First-principles data

We ran r2SCAN on a Fe interstitial in cubic Dy2O3 (remark: this charge state isn't settled) and found that its distance from the Fe atom to its nearest neighbour, O (charge +4) is 1.92 Å.